C13H12F3NO2 in P2_1, No. 4 / r2SCAN+rVV10 shifted to the HSE06 gap / photon energy at which the direct absorption coefficient reaches 1 μm⁻¹ 4.47 eV / computed E_onset − Eg 0.07 eV / photon energy at which the direct absorption coefficient reaches 10 μm⁻¹ 4.50 eV / optical absorption coefficient for vertical transitions at a wavelength of 589 nm 0.00 per μm / ideal solar cell efficiency for a 0.5 μm thick absorber with direct absorption only 0.0 %
K2Cu(SeO4)2·6H2O Tutton's salt / r2SCAN / formation energy -1.11 eV atom⁻¹
La4AlSn8 in Pmm2, No. 25 / r2SCAN / single-crystal elastic constant C44 33.7 GPa / single-crystal elastic constant C55 38.0 GPa / single-crystal elastic constant C66 47.6 GPa
Mg15In4Al in P4/mmm, No. 123 / r2SCAN / average Bader volume per Mg atom 10.6 Å3 / average Bader volume per In atom 55.5 Å3 / average Bader volume per Al atom 56.9 Å3
YMn6Ga2Sn4 in P6/mmm, No. 191 / r2SCAN / (ρλ)_max (worst transport axis) 29.7 ×10⁻¹⁶ Ω m² / current spin polarization 45 %
Y6Te2S in C2/m, No. 12 / r2SCAN+rVV10 / real part ε1 of the complex permittivity for 633 nm light 0.36 / Im(ε) at 633 nm 15
La4PdIn in F-43m, No. 216 / r2SCAN / unsigned quadrupole coupling constant (QCC) of In 148 MHz / highest-frequency In NQR line 24.6 MHz
FeCoAs4 in P2/m / r2SCAN / saturation magnetic polarisation Js 0.003 T / DOS spin polarization at EF -17 %